amorphous Ti-N-Zr (36 at.% N and 22 at.% Zr, balance Ti) was studied in DFT-r2SCAN (remark: a learned potential made the glass), where its density d equals 5.42 g/cm^3.